First-principles data

formula & space group & system & theory & remark & Ge 2p binding-energy shift from the defect-free crystal in the initial-state approximation (average of 3 atoms 3.0 Å from the defect center) [eV] & Ge 2p binding-energy shift from the defect-free crystal in the initial-state approximation (average of 3 atoms 3.1 Å from the defect center) [eV] & Ge 2p binding-energy shift from the defect-free crystal in the initial-state approximation (average of 5 atoms 4.1 Å from the defect center) [eV] & Ge 2p binding-energy shift from the defect-free crystal in the initial-state approximation (average of 3 atoms 5.0 Å from the defect center) [eV] \\
\hline
diamond-cubic Ge & Fd-3m & Al on Ge's site next to P on Ge's site, at the measured lattice, charge 0 & r2SCAN meta-GGA & such values missed their lab check; one k-point can split like atoms by about 0.3 eV & 0.42 & -0.46 & 0.08 & 0.08 \\